At the r2SCANh level, Mg2SnBeSe4 [C2/m] shows a theoretical band gap of 0.86 eV.
According to HISS, Hf2NbSn [#63] has a theoretical band gap of 0.00 eV.
According to r²SCAN, MoSnS2Se2 [C2/m] (on the lattice of HfSnS2Se2) has a theoretical band gap of 0.00 eV.
At the HISS level, Si4CSn2Ge [#1] (Cm chemical order, 33% hetero-pairs) shows a theoretical band gap of 0.00 eV.
According to r2SCAN+D3(BJ), NbS2 (niobium disulfide) [#166] (ε_biax = -1.2% in the (0001) plane) has a theoretical band gap of 0.00 eV. When unstrained NbS2 (phase not stated) is measured, the band gap is 0 eV (a metal, no gap).
At the optB86b-vdW level, Ca3CdNb2O9 [P-3m1] shows a theoretical band gap of 2.88 eV.
According to OFR2, Sc2InSe [R-3m] has a theoretical band gap of 0.00 eV.
According to LDA, B7NP6 [#119] has a theoretical band gap of 0.57 eV.
At the HSE06 level, W2AlC [#194] shows a theoretical band gap of 0.00 eV.
At the r2SCAN+rVV10 level, C6H10F6N2Si [#13] (under 8 GPa pressure) shows a theoretical band gap of 4.12 eV.
At the PBEsol+SOC level, alpha-oxygen (O) shows a theoretical band gap of 1.39 eV.
According to HSE06+D3, PdSe2Br6 [#2] has a theoretical band gap of 2.45 eV.
According to HSE06, Cs2LuScSe4 [#166] has a theoretical band gap of 2.41 eV.
At the DD-r2SCANH level, AuP3O8 [#12] shows a theoretical band gap of 6.42 eV.
At the WC level, Nb4GaC2Sb [#187] (under 3 GPa pressure) shows a theoretical band gap of 0.00 eV.
According to r2SCAN+rVV10, MnSi6 [#63] (constrained to the MnAl6 lattice) has a theoretical band gap of 0.00 eV.